Simulation summary

compound	symmetry	case	method	remark	result
BiSc2O2	I4/mmm	-	PBEsol	-	resistivity of a square wire of width 8 nm at 300 K, including spin-orbit coupling 26.9 μΩ-cm
orthorhombic LiSrSb	Pnma, no. 62	-	r2SCAN	-	G 28 GPa; Young's modulus 66 GPa
cubic In<sub>3</sub>AlP<sub>4</sub>	P-43m, no. 215	-	r2SCAN	-	formation enthalpy -0.46 eV atom⁻¹
trigonal CaZn<sub>2</sub>P<sub>2</sub>	P-3m1, no. 164	-	G0W0@r2SCAN, with spin-orbit coupling where it matters, averaged at 300 K, over all directions	-	average effective mass of holes in one-shot GW 0.452 m0
rhombohedral Li<sub>12</sub>RhZn<sub>6</sub>	R-3, no. 148	-	r2SCAN	-	1/α at 30.4 nm (TDDFT) 51.1 nm; 1/α at 58.4 nm (TDDFT) 38.2 nm; reflectivity at 30.4 nm (TDDFT) 0.07 %; reflectivity at 58.4 nm (TDDFT) 0.80 %; optical penetration depth at 30.4 nm divided by that at 58.4 nm 1.34
triclinic LaNiO<sub>2</sub>(O<sub>2</sub>)	P-1, no. 2	-	r2SCAN+U	-	G 45 GPa; Young's modulus 119 GPa
tetragonal Sr<sub>3</sub>SiO<sub>5</sub> (tristrontium silicate)	I4/mcm, no. 140	-	r2SCAN	-	G 57 GPa; Young's modulus 142 GPa
orthorhombic NbPd<sub>2</sub>	Immm, no. 71	-	r2SCAN	-	bulk modulus B 211 GPa
LuZnSn	P63/mmc	-	r2SCAN	-	magnetic moment per atom 0.00 μ_B/atom
wurtz-kesterite Ag<sub>2</sub>ZnSiS<sub>4</sub>	-	gap: HSE06, wavelength: 589, thickness: 500	an independent-particle absorption spectrum (r2SCAN+rVV10, shifted to HSE06's gap)	-	calculated absorption onset relative to the band gap 0.20 eV; optical constant n at 589 nm 2.49; birefringence at a wavelength of 589 nm 0.059
rhombohedral Pd<sub>3</sub>Se<sub>2</sub>	R32, no. 155	-	r2SCAN	-	rms Fermi velocity 4.77 10⁵ m/s; unscreened plasma frequency along a 3.39 eV; plasma frequency along the b axis 3.39 eV; ω<sub>p</sub> (E ∥ c) 3.49 eV
triclinic FeVO<sub>4</sub>·H<sub>2</sub>O	P-1, no. 2	-	r2SCAN+U	-	maximum on-site magnetic moment 3.98 Bohr magnetons; magnetization 0.00 T; energy by which FM order is favored over the best competing order -9 meV per magnetic atom
triclinic MgGaF<sub>5</sub>	P1, no. 1	-	r2SCAN0	-	ε(0) 7.1
GaAl2N3	Cmc21	-	r2SCAN+rVV10	-	bulk modulus B 209 GPa
rhombohedral Sc<sub>8</sub>ZrN<sub>6</sub>	R-3, no. 148	-	r2SCAN	-	ħω_p (minimum over directions) 1.46 eV; ħω_p (largest principal component) 3.72 eV; unscreened plasma frequency along a 3.72 eV; plasma frequency along the b axis 3.72 eV; ω<sub>p</sub> (E ∥ c) 1.46 eV; rms Fermi velocity 4.07 10⁵ m/s
orthorhombic Sr<sub>2</sub>Pd<sub>2</sub>Cd	Immm, no. 71	spin-orbit: if heavy	r2SCAN	-	phonon-limited resistivity at 300 K along the most conductive direction (r2SCAN, with any spin-orbit correction) 8.71 μΩ-cm; resistivity anisotropy ρ<sub>max</sub>/ρ<sub>min</sub> (r2SCAN, with any spin-orbit correction) 1.84; phonon contribution to the resistivity at 77 K from Ziman's formula with the r2SCAN functional and any spin-orbit coupling (SOC) correction 2.43 μΩ-cm; phonon-limited TCR at 300 K (r2SCAN, including any SOC correction) 0.344 % per K; electron momentum relaxation time at 300 K (Drude model) 19.1 fs; plasma energy ħω_p (r2SCAN) 4.69 eV
orthorhombic BaZn<sub>2</sub>O<sub>3</sub>	Immm, no. 71	-	r2SCAN	without LO-TO splitting	ω<sub>max</sub>(Γ) 552 cm⁻¹
ScNi4Sn	F-43m	-	r2SCAN	-	plasma energy ħω_p (r2SCAN) 2.97 eV; r2SCAN resistivity of a square wire of width 8 nm at 300 K 64.4 μΩ-cm; r2SCAN electron-phonon resistivity at 77 K in the Ziman approximation 8.99 μΩ-cm; τ<sub>Drude</sub> (300 K, r2SCAN) 10.8 fs; relative temperature coefficient of the electron-phonon resistivity, d(ln ρ)/dT, at 300 K 0.359 % per K; ρ<sub>max</sub>/ρ<sub>min</sub> over crystal directions in r2SCAN 1.00
orthorhombic HgCd<sub>2</sub>Se<sub>2</sub>S	Cmc2<sub>1</sub>, no. 36	-	AMSET without the carriers' screening of phonons (r2SCAN's bands fitted to HSE06's, with spin-orbit coupling)	-	polar optical phonon (POP) fraction of intrinsic hole scattering at 600 K 94 %; AMSET peak σS² along the most favorable axis divided by σS² along the least favorable axis at equal p-type doping and 600 K 1.0; AMSET best-axis power factor S²σ at optimal hole doping at 600 K 9.4 μW/(cm K²); AMSET electrical conductivity at 600 K for a hole concentration of 10¹⁹ cm⁻³ 11 S/cm; AMSET carrier mobility at a p-type doping level of 10¹⁹ cm⁻³ and T = 600 K 7 cm2/V·s
perovskite TmGaO<sub>3</sub>	-	-	DD-RSH-CAM	4f levels left out	calculated excess of the smallest direct bandgap over the fundamental bandgap at the DD-RSH-CAM level 0.00 eV
tetragonal Cu<sub>2</sub>BeSiTe<sub>4</sub>	I-4, no. 82	-	r2SCAN with independent particles and HSE06's gap	-	spread of the absorption onset energy E<sub>onset</sub> between polarisations 0.09 eV; electronic contribution to the relative permittivity at the independent-particle level 9.49; photovoltaic efficiency limit for an absorber thickness of 500 nm 19.0 %; α at λ = 589 nm 5.97 per μm
cubic Mg<sub>2</sub>RuSn	Fm-3m, no. 225	-	r2SCAN	-	maximum on-site magnetic moment 0.91 Bohr magnetons; magnetization 0.00 T; magnitude of the spin polarization at the Fermi level 0.00 %; energy by which FM order is favored over the best competing order -36 meV per magnetic atom
orthorhombic KLaSi(CN<sub>2</sub>)<sub>4</sub>	P2<sub>1</sub>2<sub>1</sub>2, no. 18	-	DD-RSH-CAM with spin-orbit coupling	-	calculated excess of the smallest direct bandgap over the fundamental bandgap at the DD-RSH-CAM level 0.00 eV
rhombohedral AgNO<sub>3</sub> (silver(I) nitrate)	R3c, no. 161	-	r2SCAN	-	magnetic moment per atom 0.00 μ_B/atom